Calculated properties

formula	space group	method	remark	ΔHf [eV/atom]
tetragonal La8IrPt5	No. 82	r²SCAN+rVV10	-	-1.0
monoclinic Ag2In2SSe3	No. 5	TM	doubtful: this method may have relaxed the cell to another structure than the given one	-0.4